{"formula": "TiSnS4", "sg": "P3m1, no. 156", "xc": "PBE+D3(BJ)", "remark": "doubtful", "harmonic mean of the directional hole effective masses [m_e]": 0.759}
{"formula": "CuGaAsCl", "sg": "I2_12_12_1, no. 24", "xc": "DFT (PBE)", "remark": "doubtful: the gap is so narrow that the bands may be inverted", "harmonic mean of the directional hole effective masses [m_e]": 0.511}
{"formula": "MgInAlO4", "sg": "Imma, no. 74", "xc": "DFT (PBE)", "harmonic mean of the directional hole effective masses [m_e]": 1.466}
{"formula": "ordered In0.25Al0.75P0.5Sb0.5", "sg": "R3m, no. 160", "xc": "DFT (r2SCAN)", "harmonic mean of the directional hole effective masses [m_e]": 0.249}
{"formula": "LaLuSc2O6", "sg": "P-3m1, no. 164", "xc": "DFT (LDA)", "harmonic mean of the directional hole effective masses [m_e]": 2.117}
{"formula": "CsSnClI2", "sg": "Pmmm, no. 47", "xc": "DFT (PBEsol)", "harmonic mean of the directional hole effective masses [m_e]": 0.323, "modulus of rigidity (Hill average) [GPa]": 7.36, "modulus of elasticity (Hill average) [GPa]": 19.53, "ν_VRH": 0.327, "polycrystalline longitudinal sound velocity [km s⁻¹]": 2.544}
{"formula": "Ba2Al4AsP3", "sg": "P21", "case": "-1% uniaxial strain along [100]", "xc": "DFT (PBE)", "harmonic mean of the directional hole effective masses [m_e]": 0.685, "total energy per atom referenced to zero strain [meV atom⁻¹]": 0.443, "stress along the uniaxial loading direction (positive for tension) [GPa]": -0.556}
{"formula": "ordered Sn0.2Si0.8C", "sg": "P3m1, no. 156", "xc": "DFT (PBEsol)", "harmonic mean of the directional hole effective masses [m_e]": 0.600}